Simulation summary

DFT-r2SCAN gives OsRuRh<sub>8</sub> (P2/m, monoclinic) ((100)-plane biaxial strain: -3%) a mean in-plane stress, positive in tension of -22.84 GPa.
HSEsol predicts that Ba<sub>7</sub>Y<sub>3</sub>O<sub>2</sub> (Cmmm, orthorhombic) has a calculated band gap of 0.0 eV.
DFT-HSE06 gives Pb2HgSnS4 (R-3m) a formation energy of -0.4 eV per atom.
DFT-PBEsol predicts that LaNd<sub>2</sub>SnO (P4/mmm, tetragonal) has a density of states within about 0.2 eV of the Fermi level of 2.519 states/eV per atom, a spin polarisation near the Fermi level of 83.30 % and a largest spin moment on one atom of 3.269 μB.
DFT-PBEsol predicts that La<sub>2</sub>Ni<sub>4</sub>CoSi<sub>3</sub> (P-4m2, tetragonal) (sheared by +5.4% between the [100] and [001] axes) has a density of states within about 0.2 eV of the Fermi level of 0.904 states/eV per atom, a spin polarisation near the Fermi level of -23.52 %, a largest spin moment on one atom of 1.558 μB, an energy relative to the unstrained cell of 9.683 meV/atom and a shear stress of 3.655 GPa.
MACE-MPA-0 (machine-learned potential) predicts that Ni3Mo2Al (P4/mmm) has a lowest optical phonon at the zone centre (negative if imaginary) of 93.44 cm⁻¹.
DFT-PBEsol predicts that WCoPt<sub>2</sub> (I4/mmm, tetragonal) (AFM, alternating (101) planes) (remark: doubtful: the average over energy may be far from the value at the Fermi level itself, and can even change the other way) has a density of states within about 0.4 eV of the Fermi level of 1.050 states/eV per atom.
DFT-r2SCAN predicts that TiPtGa (P6<sub>3</sub>/mmc, hexagonal) has a volume of 15 Å³ per atom.